DFT results

HSE06 gives Be15Al4O21 in Cm, #8 a ΔE_f of -2.9 eV atom⁻¹. r²SCAN gives Ba2La2Ti4H3O9 in P6_3/mmc, #194 a ΔE_f of -2.7 eV atom⁻¹. r²SCAN+U predicts that Li12MnO7 in Pnma, #62 has a ΔE_f of -2.0 eV atom⁻¹. r²SCAN predicts that BaTiO in P4/nmm, #129 has a ΔE_f of -1.8 eV atom⁻¹. r²SCAN predicts that Rb2LuIrO6 in Fm-3m, #225 has a ΔE_f of -1.8 eV atom⁻¹. r²SCAN gives ScMg2Si2 in C2/m, #12 a ΔE_f of -0.2 eV atom⁻¹. r²SCAN+rVV10 gives AlZrMoS5 in R-3m, #166 a ΔE_f of -1.3 eV atom⁻¹. r²SCAN+rVV10 predicts that Ti2Ni3As4 in Pm has a ΔE_f of -0.7 eV atom⁻¹. HSE06+D3 predicts that C20H2O10N20Se18 in P-1 has a ΔE_f of 0.2 eV atom⁻¹. r²SCAN+rVV10 gives Cd4SiAs2Te3 in C2, #5 a ΔE_f of -0.3 eV atom⁻¹. r²SCAN gives MnFe3B2 in Fdd2 a ΔE_f of -0.2 eV atom⁻¹. r²SCAN gives LiBH4 in P-42_1m, #113 a ΔE_f of -0.4 eV atom⁻¹. Experiment gives LiBH4 (Pnma) a formation enthalpy of -184 kJ/mol (298 K).